Simulation summary

| Formula | Case | Method | Remark | ε_vert(-2→-3) − E_VBM(GaN) [eV] | E_relax after vertical transition (-2 → -3) [eV] | ε_vert(-3→-2) − E_VBM(GaN) [eV] | E_relax after vertical transition (-3 → -2) [eV] | ΔQ between the relaxed geometries of charge states -2 and -3 [amu^½ Å] |
|---|---|---|---|---|---|---|---|---|
| a Ga vacancy near the interface of SiO2 on GaN(1-100) | 3.4 Å into the GaN from interface 2, at a site bonded to 4 N | HSE06 | one site in one model; this method missed its lab check | 3.41 | 0.86 | 1.90 | 0.65 | 2.2 |